DFT results

compound	symmetry	theory	volume [Å³/atom]
Mo2S3Se	P-3m1	PET-MAD-S 1.6+D3(BJ) (machine-learned potential)	18.5